formula; symmetry; case; functional; remark; result
ordered AlP0.25As0.25Sb0.5; P3m1, No. 156; Ga_Al center (next to 1 As and 3 Sb), substitution level 1/36; r2SCAN; -; "theoretical largest energy gap near the Fermi level 0.748 eV; theoretical energy gap between occupied and unoccupied states 0.748 eV"
Sn3Pb3O8; Pm, No. 6; -; SevenNet-0 (machine-learned potential); doubtful: it relaxed to a cell whose proportions differ from the given one's by over 8%; "polycrystalline shear wave velocity 1.631 km/s; Debye temperature from elastic constants 209.2 K"
Au3Cu7Ga4; P-1, No. 2; V_Ga^0 center (next to 3 Au and 7 Cu), supercell size: 28 atoms; r2SCAN; -; DOS near EF (about ±0.4 eV) 0.297 states/eV per atom
Fe2ZrO5; Cmcm, No. 63; V_Fe^0 center, supercell size: 48 atoms; r²SCAN+rVV10; -; "net μ_spin per cell 2 Bohr magnetons; largest local magnetic moment (spin contribution) 4.005 Bohr magnetons"
Ir2BiAsS2; P2_1, No. 4; -; PBEsol; -; "⟨ε∞⟩ 19.10; zero-frequency electronic refractive index (directional average) 4.371"
W2IrRh; -; (110)-cut slab, thickness t ≈ 8 Å; HSE06; -; WF 4.76 eV
Pt2AgS3; P-3m1, No. 164; Pt_Ag^0 center, relative to the pure elements, supercell of 36 atoms; r2SCAN; -; formation energy 1.39 eV
VPt3S2Se6; Pm, No. 6; 2D sheet, number of layers: 1; rVV10; -; cleaving energy 0.48 J m⁻²
TiTaIr2Co4; Pmm2; -; PBEsol; -; volume 12.4 Å^3/atom
SbSeCl; R-3m, No. 166; Ge_Sb center, substitution level 1/8; rVV10; doubtful; "net μ_spin per cell 0.344 Bohr magnetons; largest local magnetic moment (spin contribution) 0.048 Bohr magnetons"
ordered Ba0.5Sr0.5PtPb3; Amm2, No. 38; -; r2SCAN; -; Debye temperature from elastic constants 106.1 K
Ca2GeO4; Fddd; Al substituting for Ge, 1 in 6; PBEsol; -; "net μ_spin per cell 1 Bohr magnetons; largest local magnetic moment (spin contribution) 0.155 Bohr magnetons"